Computed values

compound & symmetry & method & volumetric mass density [g/cm³] & energy of cohesion [eV per atom] \\
\hline
CaFe2Se4 & I422 & r2SCAN & 4.53 & 3.97 \\